Computed values

## (11-20)-oriented FeCoPt surface (P-6m2), 8.2 Å thick film
r2SCAN results
density of states within about 0.2 eV of the Fermi level: 0.647 states/eV per atom
spin polarisation near the Fermi level: -57.32 %
largest spin moment on one atom: 3.175 μB